DFT results

## anatase TiO2 in I41/amd, vacancy of O next to interstitial H, charge +1
r²SCAN results
remark: the H fills the vacancy
q_Bader(O) averaged over 2 atoms 3.7 Å from the defect center: -1.16 e
q_Bader(O) averaged over 2 atoms 3.8 Å from the defect center: -1.15 e
net Bader charge of one oxygen atom located 4.0 Å from the centre of the defect: -1.15 e
q_Bader(Ti) averaged over 2 atoms 4.3 Å from the defect center: 2.33 e

## (1̄11)-oriented monoclinic HfO₂ after surface hydroxylation (2.3 × 10¹⁴ terminal and 2.3 × 10¹⁴ bridging OH groups/cm²), O atom (bonded to C, and to Hf of the surface) of intact adsorbed HCOOH, coverage 0.76 per nm²
r2SCAN on r2SCAN+rVV10 geometries results
remark: at best metastable, as a reacted form is lower
Q_Bader of O (ground state): -1.26 e
Bader atomic charge q(O) in the core-hole final state, hole charge counted: -0.72 e
screening electrons gained by the adsorbate with the core hole (Bader count, which overstates charge transfer): 0.21

## alpha-quartz silica in P3₂21, no. 154, complex of magnesium replacing silicon and magnesium replacing silicon, charge -2
r²SCAN results
net Bader charge of one oxygen atom located 3.3 Å from the centre of the defect: -1.58 e
net Bader charge of one silicon atom located 3.4 Å from the centre of the defect: 3.20 e
net Bader charge of one silicon atom located 3.5 Å from the centre of the defect: 3.21 e
net Bader charge of one oxygen atom located 3.5 Å from the centre of the defect: -1.64 e
net Bader charge of one silicon atom located 3.6 Å from the centre of the defect: 3.21 e
net Bader charge of one silicon atom located 3.8 Å from the centre of the defect: 3.21 e

## ordered Hf₀.₅Zr₀.₅O₂ in Pc, no. 7, zinc replacing hafnium, polar orthorhombic phase, Hf and Zr in alternate (001) planes, charge -2, atom: O with 1 Zn at 2.10 Å, 2 Zr at 2.13 to 2.22 Å and 1 Hf at 2.21 Å, 2.1 Å from the defect
r²SCAN results
QTAIM atomic charge of O in the ground state: -1.32 e
Bader charge difference Δq of O (defective minus pristine crystal): 0.02 e

## bare α-Al2O3(0001), surface O atom (bonded to 3 Al, and to Ga of the adsorbate; level with the adsorbate-free surface's top heavy atom; one of 3 alike) beside reacted GaMe3 (split into CH3Ga (on O) and 2 × CH3 (on Al)), coverage 0.73 per nm²
r2SCAN on r2SCAN+rVV10 geometries results
remark: other products may be lower
Q_Bader of O (ground state): -1.58 e
Bader atomic charge q(O) in the core-hole final state, hole charge counted: -0.94 e
CLS_max − CLS_min for O 1s over like atoms (initial state): 0.11 eV

## hydroxyl-covered monoclinic ZrO₂(1̄11) with a bridging OH density of 4.5 × 10¹⁴ cm⁻², surface O atom (bonded to 3 Zr, and to Zr of the adsorbate; 0.7 Å below the adsorbate-free surface's top heavy atom) beside the adsorbed product of the step (O)2Zr(C5H5)(NMe2)* + H2O → (O)2Zr(C5H5)(OH)* + HNMe2 (earlier: ZrCp(NMe2)3 binds at O-H and loses NMe2 as HNMe2, then the grafted group loses NMe2 as HNMe2 to another O-H), coverage 0.75 per nm²
r2SCAN on r2SCAN+rVV10 geometries results
remark: the product may have lower forms
Q_Bader of O (ground state): -1.35 e
Bader atomic charge q(O) in the core-hole final state, hole charge counted: -0.84 e

## InGaZnO4 in P2/m, Al on Ga's site next to interstitial O, Ga and Zn ordered in rows, charge +2, atom: O with 2 O at 1.45 to 1.48 Å and 1 In at 2.31 Å, part of the defect
r²SCAN results
QTAIM atomic charge of O in the ground state: -0.17 e

## wurtzite zinc oxide, complex of gallium replacing zinc and tin replacing zinc, charge +1
r²SCAN results
net Bader charge of one oxygen atom located 1.4 Å from the centre of the defect: -1.30 e
net Bader charge of one oxygen atom located 2.3 Å from the centre of the defect: -1.28 e
net Bader charge of one oxygen atom located 2.4 Å from the centre of the defect: -1.29 e
net Bader charge of one oxygen atom located 2.5 Å from the centre of the defect: -1.29 e
q_Bader(Zn) averaged over 2 atoms 2.9 Å from the defect center: 1.27 e
q_Bader(O) averaged over 3 atoms 3.4 Å from the defect center: -1.28 e

## copper (Cu) in Fm3̄m, no. 225, O at a vacancy trap site, O next to 4 Cu
r²SCAN results
q_Bader(O): -1.03 e
V_Bader(O): 10.2 Å³

## clean MgO(100), surface O atom (bonded to 5 Mg, and to C of the adsorbate; 0.1 Å above the adsorbate-free surface's top heavy atom) beside intact adsorbed CO2, coverage 0.71 per nm²
r2SCAN on r2SCAN+rVV10 geometries results
Q_Bader of O (ground state): -1.42 e
Bader atomic charge q(O) in the core-hole final state, hole charge counted: -0.82 e

## Si(100)(2×1) with 0.5 ML OH and 0.5 ML H paired on each dimer, with OH confined to one side of the row, O atom (in a molecule with no bond to the surface; bonded to C; accepting an H bond from O) of intact adsorbed HCOOH, coverage 0.85 per nm²
r2SCAN on r2SCAN+rVV10 geometries results
remark: at best metastable, as a reacted form is lower
Q_Bader of O (ground state): -1.23 e

## Si2N2O in Cmc21, F on O's site, charge +1, atom: O with 2 Si at 1.62 Å, 3.3 Å from the defect
r²SCAN results
QTAIM atomic charge of O in the ground state: -1.64 e
Bader charge difference Δq of O (defective minus pristine crystal): 0.00 e

## uncovered (110) face of tungsten, O atom (bonded to Mo, and to 2 W of the surface) of intact adsorbed MoO2Cl2, coverage 0.88 per nm²
r2SCAN on r2SCAN+rVV10 geometries results
remark: partly dissociated, with a bond stretched by over 18%; at best metastable, as a reacted form is lower
Q_Bader of O (ground state): -1.11 e
Bader atomic charge q(O) in the core-hole final state, hole charge counted: -0.76 e
screening electrons gained by the adsorbate with the core hole (Bader count, which overstates charge transfer): 0.77

## (111) surface of TiN with a full oxygen overlayer where the next nitrogen layer would lie and hydrogen on every third oxygen atom, surface O atom (bonded to 3 Ti, and to Al of the adsorbate; level with the adsorbate-free surface's top heavy atom) beside intact adsorbed AlEt3, coverage 1.08 per nm²
r2SCAN on r2SCAN+rVV10 geometries results
remark: an idealized termination
Q_Bader of O (ground state): -1.43 e
Bader atomic charge q(O) in the core-hole final state, hole charge counted: -0.91 e

## hafnium nitride (HfN) in Fm3̄m, no. 225, oxygen trapped by the hafnium vacancy, O next to 3 Hf and 4 N
r²SCAN results
q_Bader(O): -1.14 e
V_Bader(O): 9.8 Å³